DFT results

Q: What does HSE06 give for a sheet of PbAt2 (two layers, parallel, At over Pb)?
A: The conduction band minimum below the vacuum level is 3.8 eV.

Task: estimate the LDA result for a freestanding sheet of Sb2S2Te.
Answer: conduction band minimum below the vacuum level 5.1 eV

Task: estimate the HSE03 result for a freestanding sheet of Sb2SSe2.
Answer: conduction band minimum below the vacuum level 4.8 eV

Q: What does rev-vdW-DF2 give for a freestanding sheet of Pb2Bi2S5 (bilayer, 0° twist, S over deeper-lying S)?
A: The conduction band minimum below the vacuum level is 5.5 eV.

Q: What does N12-SX give for a freestanding sheet of scandium(III) selenide?
A: The conduction band minimum below the vacuum level is 4.5 eV.

Task: estimate the r²SCAN+D3(BJ) result for a sheet of InGaSe2 (two layers, parallel, Se over Se) (remark: doubtful).
Answer: conduction band minimum below the vacuum level 4.1 eV

Task: estimate the r²SCAN result for a freestanding sheet of VSe2H (bilayer, parallel stacking, Se over V).
Answer: conduction band minimum below the vacuum level 4.4 eV

Task: estimate the r²SCAN+D3(BJ) result for a freestanding sheet of silicon disulfide (bilayer, 180° twist, S above subsurface S).
Answer: conduction band minimum below the vacuum level 5.0 eV